Ca2N2S (C2/c, No. 15)
functional: r2SCAN shifted to the HSE06 gap
theoretical absorption edge offset above E_g: 0.11 eV
energy at which direct absorption first reaches 10 per micrometre: 2.01 eV
ideal PCE at 0.5 μm absorber thickness (direct transitions only): 24.3 %

Y2Au5Al8Si2 (Cmmm)
functional: r2SCAN meta-GGA
volume: 18.7 Å^3/atom

Ca2Cu3Ga5 (P-4m2, No. 115)
functional: r2SCAN meta-GGA
Re(ε) at 633 nm: -8.5
imaginary part of the dielectric constant at a wavelength of 633 nm: 25

CuCr2O6 (P-1, No. 2)
functional: r2SCAN+U
site-projected magnetic moment of Cu: -0.59 μB
site-projected magnetic moment of Cr: 0.81 μB

SnP (I4mm, No. 107)
functional: r2SCAN meta-GGA
visible light transmission (VLT) through a 10 nm film: 20 %
spectral width of the hyperbolic regime: 0.90 eV
interband ε_2 averaged over 800–2500 nm: 0.27

MoFe2P12 (Pbcn, No. 60)
functional: r2SCAN meta-GGA
elastic tensor component C44: 115 GPa
elastic tensor component C55: 129 GPa
elastic tensor component C66: 133 GPa

L10 CuAu (P4/mmm, No. 123)
functional: r2SCAN meta-GGA
density of states at the Fermi level: 0.28 per eV per atom

Hf3Ir2AuAl3 (P-62m, No. 189)
functional: r2SCAN meta-GGA
bulk modulus B_0: 175 GPa